First-principles data

[r2SCAN meta-GGA] L10 TiIr (101) surface (remark: on (101), with the saddle 0.76 eV below the gas): H2O dissociation barrier starting from the gas-phase molecule at the r2SCAN level = 0.00 eV
[r2SCAN meta-GGA] ErCu4Au (F-43m), (100) surface (remark: on the Er side of (100), with the saddle 0.74 eV below the gas): H2O dissociation barrier starting from the gas-phase molecule at the r2SCAN level = 0.00 eV
[r2SCAN meta-GGA] Hf2Cu2Ga3 (112) surface (Cmcm) (remark: on (112), with the saddle 0.55 eV below the gas): H2O dissociation barrier starting from the gas-phase molecule at the r2SCAN level = 0.00 eV
[r2SCAN meta-GGA] HfCuGe (210) surface (Pnma) (remark: on (210), with the saddle 0.59 eV below the gas): H2O dissociation barrier starting from the gas-phase molecule at the r2SCAN level = 0.00 eV
[r2SCAN meta-GGA] Hf3Cu4 (110) surface (I4/mmm) (remark: on (110), with the saddle 1.02 eV below the gas): H2O dissociation barrier starting from the gas-phase molecule at the r2SCAN level = 0.00 eV
[r2SCAN meta-GGA] Zr2Ni3Si (P63/mmc), (10-10) surface (remark: on (10−10), with the saddle 1.05 eV below the gas): H2O dissociation barrier starting from the gas-phase molecule at the r2SCAN level = 0.00 eV
[r2SCAN meta-GGA] LaGe2 (Cmmm), (111) surface (remark: on the first side of (111), with the saddle 0.34 eV below the gas): H2O dissociation barrier starting from the gas-phase molecule at the r2SCAN level = 0.00 eV
[the study of a molecule's splitting in DFT (r2SCAN, on a path from the gas that only a learned potential relaxed)] Zr4AlN2 (0001) surface (P63/mmc) (remark: on (0001)): H2O dissociation barrier starting from the gas-phase molecule at the r2SCAN level = 0.00 eV
[r2SCAN meta-GGA] HfCuSiAs (P4/nmm), (112) surface (remark: on (112), with the saddle 0.59 eV below the gas): H2O dissociation barrier starting from the gas-phase molecule at the r2SCAN level = 0.00 eV
[r2SCAN meta-GGA] MoZn3 (111) surface (Pm-3m) (remark: on (111), with the saddle 0.02 eV below the gas): H2O dissociation barrier starting from the gas-phase molecule at the r2SCAN level = 0.00 eV
[r2SCAN meta-GGA] ordered Hf0.5Ti0.5N (110) surface (P4/mmm) (remark: on (110), with the saddle 0.53 eV below the gas): H2O dissociation barrier starting from the gas-phase molecule at the r2SCAN level = 0.00 eV
[r2SCAN meta-GGA] V2AlN (10-10) surface (P63/mmc) (remark: on (10−10), with the saddle 0.02 eV below the gas): H2O dissociation barrier starting from the gas-phase molecule at the r2SCAN level = 0.00 eV